Simulation summary

According to RPBE, Ir_5 cluster on the clean RuO2(110) surface (most stable configuration found, no reaction with the surface) (remark: the same calculation in r2SCAN+rVV10 missed its lab check; rests on an intact structure that is metastable against reacting with the surface; the slab's magnetism may be an artefact) has an average adatom–adatom binding energy per atom of the cluster, isolated-adatom reference (positive = attractive) of 1.35 eV, a detachment energy of one atom to an isolated adatom of 2.38 eV and a fragmentation energy into adsorbed clusters of 3 and 2 atoms of 3.81 eV.

At the r2SCAN level, a Zn atom (bonded to 3 O; to 4 O without the defect; 1.71 Å from the defect) at an O vacancy (charge 0; the missing O was bonded to 1 In and 3 Zn; nearest metals Zn at 1.6 Å, Zn at 1.7 Å, In at 2.2 Å, Zn at 2.6 Å and Zn at 3.1 Å) in amorphous indium zinc oxide with an atomic In:Zn ratio of 1:5 (remark: not checked against measurements; a learned potential made the glass; with the core hole its sign may differ) shows an initial-state Zn 1s core-level binding energy shift relative to the Zn average in the defect-free film of 0.52 eV and an initial-state Zn 1s core-level shift (CLS) from the same atom's binding energy in the pristine structure of 0.79 eV.

According to HSE06 at r²SCAN's lattice, Be on Si's site next to interstitial O in 4H-SiC (space group P63mc) (4H polytype, charge -2, Cs symmetry, local vibrational mode: the 3rd highest of 5, mostly of atoms other than the defect's O and Be, in a phonon gap) (remark: its lab check passed, but had no case like this) has a mode frequency (harmonic) of 701 cm^-1.

According to r²SCAN + T-matrix and Boltzmann transport, gadolinium substituting for aluminum in wurtzite aluminium nitride (space group P63mc, hexagonal) (charge state 0, defect concentration 1×10²⁰ cm⁻³, T = 300 K, within the RTA) (remark: this method missed its lab check) has a ν at 50% cumulative κ_L of 7.0 THz and a phonon mean free path at 50% cumulative thermal conductivity of 47 nm.

According to DLPNO-CCSD(T)/CBS//B3LYP-D4 plus ωB97M-V/SMD solvation, the aqueous oxidation of the Si-Si bond of SiH2(OH)-SiF3 (a cluster model of silicon) by H2O2 (3 further explicit waters, etchant at 1 mol/L, multistep oxidation) (remark: this method missed its lab check) has an effective activation Gibbs energy at 25 °C (maximum rise above the lowest preceding minimum, reactants included) of 54.4 kJ/mol and a lg(k/s⁻¹) per bond from Eyring theory at 25 °C and c(etchant) = 1 mol/L of 3.3.

At the HSE06 ΔSCF on r²SCAN+rVV10 geometries level, an O atom (bonded to C, and to Si of the surface; O-C 1.31 Å, O-surface Si 1.83 Å) of intact adsorbed Mo(CO)6 on unpassivated silicon (100) in the p(2×2) tilted-dimer structure (adsorbate coverage of 0.85 per nm²) (remark: not checked against measurements; at best metastable, as a reacted form is lower; less sure, as electrons probably drifted into a level that the hole pulls down) shows a core-level O 1s binding-energy shift (relative to O bonded to C in gaseous hexacarbonylmolybdenum) of -2.55 eV.

At the r2SCAN level, Sn-doped polar orthorhombic (Pca2_1) HfO2 with Sn on 3.12% of the cation sites and uncompensated vacancies on 1.56% of the O sites (cell and ions relaxed to zero stress, single Hf31SnO63 SQS cell, single-domain state, 1 along the long axis, 3 along P measured from the fluorite phase) (remark: not checked against measurements) shows a piezoelectric coefficient d33 of -1.3 pm/V, a piezoelectric coefficient d31 of -4.0 pm/V, a piezoelectric coefficient d32 of -2.2 pm/V, a piezoelectric coefficient d15 of -3.9 pm/V, a piezoelectric coefficient d24 of 6.7 pm/V and an effective piezoelectric coefficient d33,f of a clamped film along c of -2.99 pm/V.

At the r²SCAN ΔSCF on r²SCAN+rVV10 geometries level, an N atom (bonded to 2 C and Si, and to Co of the surface; one of 2 alike) of intact adsorbed SiMe2(NMe2)2 on bare Co(0001) (coverage 1.19 per nm²) (remark: not checked against measurements; the hole is probably overscreened in this small cell) shows a binding-energy shift ΔE_B of the N 1s level from that of N bound to 2 C and Si in gaseous (CH3)2Si[N(CH3)2]2 after addition of the adsorbate-free surface's work function φ of 0.91 eV and a final-state (screening) part of the N 1s shift (relative to N bonded to 2 C and Si in gaseous SiMe2(NMe2)2, after adding the adsorbate-free surface's work function) of -2.24 eV.

According to ωB97X-D3(BJ), gaseous Nb(OMe)3⁺ (doublet, cation of: trimethoxoniobium) has a niobium–oxygen distance (centre to ligand) of 1.817 Å and an O-Nb-O bond angle of 120 °.

According to ωB97M-V//ωB97X-D3(BJ), the gas-phase ion-pair formation e⁻ + GeH2(NMe2) → GeH(NMe2)⁺ + H⁻ + e⁻ (remark: not checked against measurements) has a minimum energy thermochemically required for the reaction at 0 K of 9.21 eV.

At the transition-state theory on optB88-vdW//r²SCAN+rVV10 level, tricarbonyl(trimethylenemethane)ruthenium adsorbed on a full inhibitor layer of aniline (bound by aniline + OH* → C6H6N* + H2O; 4.2 per nm²) on Cu2O(100) with 5.6 bridging OH/nm² (model of native copper oxide) (supercell area 1.43 nm², p_gas = 10 Pa) (remark: not checked against measurements; with estimated vibrations) shows a lg θ_eq for molecular adsorption at 250 °C, with no reactions considered of -8.3.

According to PBEsol on r²SCAN+rVV10 geometries, a ferroelectric o-phase (Pca21) ZrO2 (001) layer between two grounded Ti-terminated TiN (111) contacts (6 cation layers thick, TiN (NaCl structure) strained to the film's in-plane lattice, single-domain state, abrupt interfaces, polarization zero at cubic fluorite) (remark: not checked against measurements; the film is so thin that its interfaces distort its middle) has an electric field in the film perpendicular to the interfaces (positive in the polarisation direction) of -1.8 MV/cm.

At the r²SCAN + dilute-defect thermodynamics level, Zr vacancy in Zr4Al3 (space group P6/mmm) (site of multiplicity 2 and symmetry 6mm) (remark: this method missed its lab check on diffusion in compounds; uses lower magnetic states in which it wasn't relaxed) shows an E_f^eff (300 °C, stoichiometric) of 2.32 eV, an apparent defect formation energy at 300 °C, 0.2 at.% excess Al of 1.63 eV and an apparent defect formation energy at 300 °C, 0.2 at.% excess Zr of 3.00 eV.

At the LAK on r²SCAN geometries level, an In atom (bonded to 5 O; 2.97 Å from the defect) at interstitial H (charge -1; as a hydroxyl; nearest metals Zn at 2.5 Å, In at 2.7 Å, Ga at 2.8 Å, In at 2.8 Å and In at 3.0 Å) in amorphous In-Ga-Zn-O (In:Ga:Zn = 1:3:2) (remark: such values missed their lab check, which had only other elements; a learned potential made the glass; metals trap two of the electrons, and in HSE06 such forms are almost never as stable as charge +1; includes a lasting rearrangement of the glass) shows a C_Q (e²qQ/h) of ¹¹⁵In of 254 MHz.

At the HSE06 on r²SCAN geometries level, a Zn atom (bonded to 4 O; 2.97 Å from the defect) at interstitial H (charge -1; as a hydroxyl; nearest metals Zn at 2.5 Å, Ga at 2.5 Å, In at 2.6 Å, In at 2.7 Å and Zn at 3.0 Å) in low-density amorphous structure of InGaZnO4 at 5.24 grams per cubic centimetre (remark: such values missed their lab check; a learned potential made the glass; metals trap two of the electrons, and in HSE06 such forms are almost never as stable as charge +1; includes a lasting rearrangement of the glass) shows a zinc-67 quadrupolar coupling C_Q of 30.6 MHz.

At the ωB97M-V//r²SCAN+rVV10 level, the reaction Zr(NMe2)4 → Zr(NMe2)3* + NMe2* (with further changes of bonds; Zr(NMe2)4 = tetrakis(dimethylamido)zirconium) on hydroxylated monoclinic ZrO2(-111), with 4.5 bridging OH per nm² (1.33 nm² cell) (remark: not checked against measurements; other bonds change too) shows a ΔE_rxn (separated reactants → adsorbed products) of -4.49 eV.